formula	symmetry	system	method	remark	engineering strain at the peak of the tensile stress–strain curve [%]
Mo5Si3	I4/mcm	W5Si3-type structure, in tension along [110], other stresses relaxed	RPBE	not checked against measurements; in r2SCAN an instability sets in before the peak	17.5
ScN	Fm-3m	in tension along [111], other stresses relaxed	RPBE	not checked against measurements; in r2SCAN an instability sets in before the peak	37.5
AlP	F4̄3m	tensile loading in the [110] direction, uniaxial stress state	r2SCAN	not checked against measurements	27.5
TaN	P6̄m2	WC structure, under uniaxial tensile stress along [21̄1̄3]	RPBE	not checked against measurements; in r2SCAN an instability sets in before the peak	17.5
MgAl₂O₄	Fd3̄m	spinel structure, tensile strain along [110], other stress components free to relax	PBEsol	not checked against measurements; in r2SCAN an instability sets in before the peak	32.5
TiSi₂	P6₂22	C40 structure, uniaxial tension along [101̄0], all other stress components relaxed	r2SCAN	not checked against measurements	12.5
VSi₂	P6₂22	C40 structure, uniaxial tension along [0001], all other stress components relaxed	PBEsol	not checked against measurements	20
PtSi	Pnma	MnP-type, b < a < c, uniaxial tension along [010], all other stress components relaxed	RPBE	not checked against measurements; in r2SCAN the structure is unstable, or nearly so, even before it's strained; earlier instabilities weren't tested	15
PtAl₂	Fm3̄m	fluorite structure, uniaxial tension along [221], all other stress components relaxed	r2SCAN	not checked against measurements; in r2SCAN an instability sets in before the peak	30
FeAl	Pm3̄m	tensile loading in the [110] direction, uniaxial stress state	r2SCAN	not checked against measurements; a lower, probably false magnetic state was set aside; run without spin, though a magnetic state lies lower at the highest stress; in r2SCAN an instability sets in before the peak	27.5
TiO₂	P4₂/mnm	rutile-type, tension parallel to [001] (other stress components fully relaxed)	RPBE	not checked against measurements; in r2SCAN an instability sets in before the peak	35
BaZrO₃	Pm3̄m	cubic perovskite structure, stretched along [111] with the remaining stresses relaxed to zero	RPBE	not checked against measurements; in r2SCAN an instability sets in before the peak	50